## MnNi6Cd [P4/mmm]
PBEsol+DMFT results
maximum PM-phase persistent d-shell moment: 3.321 μB
largest instantaneous d-shell magnetic moment: 3.534 μB

## Fe4Ir2GaSn [P-4m2]
PBEsol+DMFT results
maximum PM-phase persistent d-shell moment: 2.648 μB
largest instantaneous d-shell magnetic moment: 2.826 μB